DFT results

[r²SCAN] MoW4(010) surface (space group Fmmm), 4.5 Å film (remark: doubtful): DOS within ~0.2 eV of EF = 0.964 states/eV per atom